* MgBiS2I [C2/m]: WC theoretical Eg^dir 1.752 eV